Calculated properties

Within RPBE, a GaMn₇N₂(100) slab (Fm3̄m, #225) (slab: large) (remark: relaxed again into space group I4mm) is found to have a RPBE ΔE_ads(*H) of -0.49 eV, a RPBE ΔE_ads(*N) of -0.66 eV and a hydrogen adsorption energy minus nitrogen adsorption energy calculated with the RPBE functional of 0.17 eV.
Within HSE06, BiCaLi (Pnma, #62) is found to have a computed minimum direct band gap of 1.10 eV and a computed band-gap energy (incl. SOC) of 0.52 eV.
SnTiO₄ (I4₁md, #109) was studied in r²SCAN, where its modulus of rigidity equals 103 GPa and its tensile modulus equals 268 GPa.
InSb₃S₆ (Cmc2₁, #36) was studied in HSE06+D3, where its computed electronic band gap equals 1.99 eV.
KCdN₃O₆ (R3, #146) was studied in HSE06, where its computed electronic band gap equals 4.08 eV.
Within r²SCAN, Mn2Fe3Ga3 (C2/m) is found to have a calculated density of 7.68 g/cm^3, an atomisation energy per atom of 3.75 eV/atom and a density of states at the Fermi level of 0.455 per eV per atom.
Within r2SCAN with the RPA's correction, a neutral magnesium-site vacancy in RhMg₂ (I4/mmm, #139) is found to have a formation energy of a neutral Mg vacancy including the random phase approximation correction of 2.36 eV.
a Cd₇PtSb₁₆(121) slab (I222, #23) was studied in r2SCAN+rVV10 (remark: perhaps lowered by a distortion), where its surface energy σ equals 0.41 J m-2.
a Ho₂TeSe₂(001) slab (Fddd, #70) was studied in r2SCAN+rVV10, where its surface energy σ equals 0.66 J m-2.
a L12 CuNi₃(221) slab was studied in r²SCAN, where its work function Φ equals 4.66 eV.
A neutral oxygen-site vacancy in mullite-type Mn₂BiO₅ was studied in r²SCAN, where its total magnetic moment difference (cell with one vacancy minus perfect cell) equals 2 Bohr magnetons.
tetradymite-type Bi₂Te₂Se (start: r²SCAN) was studied in G0W0@r2SCAN, where its lowest direct r2SCAN+G0W0 bandgap equals 0.76 eV and its G₀W₀/r²SCAN gap difference Eg(direct) − Eg(fundamental) equals 0.00 eV. Experiment gives it a band gap of 0.3 eV.
an Al₂Pt₃Nd(202̄1) slab (P6/mmm, #191) was studied in r²SCAN, where its surface energy σ equals 1.53 J m-2.
Within r2SCAN+rVV10, CoPb₃₁Se₃₂ (P4/mmm, #123) is found to have a ΔEf of -0.64 eV/atom.
Within r²SCAN, the (103) surface of FeNi3Be2 (P4/mmm) (remark: on (103), O next to Be and Ni, H to Fe and Ni) is found to have an adsorption energy ΔE_ads of H₂O dissociated into neighboring fragments, calculated with r2SCAN of -1.66 eV.
TaTiN (P3̄m1, #164) was studied in r²SCAN, where its ΔEf equals -1.24 eV/atom.